Computed values

[DFT-PBEsol] Cd₇S₆Se in R3m: elastic constant C13 = 42.76 GPa, elastic constant C33 = 94.51 GPa, elastic constant C44 = 14.82 GPa, Poisson's ratio (Hill average) = 0.368, longitudinal speed of sound in a polycrystal = 4.077 km/s, transverse speed of sound in a polycrystal = 1.861 km/s
[SevenNet-l3i5 (machine-learned potential)] Hf5Cd in P4/mmm, +1% uniaxial strain along [100]: volume = 22.3 Å³/atom
[RPA@PBEsol] Pd₂RhAl in P4/mmm (remark: doubtful: it includes the strain energy of another functional's geometry): energy of formation = -0.52 eV/atom
[DFT-r2SCAN] Sn₄Se₃Te in R-3m: volume = 28.5 Å³/atom